DFT results

ordered InSe0.5S0.5, atomically thin sheet | HSE06 | computed smallest valence-to-conduction band gap at the same k-point 2.465 eV
trigonal W2SnReS8 (space group P3m1) | PBE+D3(BJ) | density of electronic states g(E) within roughly 0.4 eV on either side of the Fermi level 0.253 states/eV per atom
SnTiSe4 (space group P-3m1) | LDA | density of electronic states g(E) within roughly 0.2 eV on either side of the Fermi level 0.192 states/eV per atom | Hill shear modulus 25.50 GPa | VRH Young's modulus 65.62 GPa | c11 121.4 GPa | c12 33.75 GPa | c13 27.23 GPa
trigonal LiPdGaF6 (space group P-31c), biaxial ε∥ = +1%, (0001) plane | PBEsol | density of electronic states g(E) within roughly 0.4 eV on either side of the Fermi level 0.556 states/eV per atom | E_strained − E_unstrained 0.519 meV per atom | ⟨σ∥⟩ (tension positive) 1.055 GPa
orthorhombic HAlO2 (space group Pmmn) | PBEsol+D3(BJ) | formation energy -2.34 eV/atom; vs experimental value: HAlO2 (boehmite, Cmcm): formation enthalpy -985.3 kJ/mol (298 K)
monoclinic In4Al4NP7 (space group Cm) | GFN1-xTB (tight binding) | min. optical phonon freq. at Γ (imag. as negative) 38.90 cm^-1
ferroelectric lithium tantalate, biaxial ε∥ = -2.4%, (11-20) plane | PET-OMAD-S+D3(BJ) (machine-learned potential) | E_strained − E_unstrained 11.49 meV per atom | ⟨σ∥⟩ (tension positive) -7.701 GPa
rhombohedral ordered InP0.5Sb0.5 (space group R3m), at 8 gigapascals | r2SCAN | unit cell dimension a 4.228 Å | unit-cell parameter c 20.92 Å | density ρ 5.883 g/cm³ | ⟨dNN⟩ 2.538 Å | mean bond length between the In site and its 4 nearest neighbours 2.603 Å